Computed values

* adsorbate-free Ti(0001), surface Ti atom (bonded to 9 Ti, and to 2 C and 2 O of the adsorbate; 0.3 Å above the adsorbate-free surface's top heavy atom) beside reacted Mo(CO)6 (split into C4MoO4 (on Ti), C (on Ti), O (on Ti) and CO (on Ti)), areal coverage of 0.84 per square nanometer: r2SCAN on r2SCAN+rVV10 geometries (remark: other products may be lower) Ti Bader charge (ground state) 1.26 e, Q_Bader of Ti (final state, incl. core-hole charge) 0.78 e
* orthorhombic CMo₂ (Pbcn, No. 60), interstitial titanium diffusion, lattice constants a < c < b: DFT (r2SCAN) Bader atomic charge of titanium in the transition-state configuration 1.10 e, μ(Ti) at the transition state 0 μB, relaxation volume at the saddle point 16.1 Å³, minimum Ti-C distance at the transition state 2.27 angstrom, minimum Ti-Mo distance at the transition state 2.31 angstrom